Calculations on CaYCuS3 (Pnma) with r2SCAN yield a number of electrons in occupied 4d states per Y atom of 1.8, a number of electrons in occupied 3d states per Cu atom of 9.7, an occupied Cu 3d band center relative to the valence band maximum of -2.11 eV, a number of electrons in occupied 3p states per S atom of 5.0 and an occupied S 3p band center relative to the valence band maximum of -3.21 eV.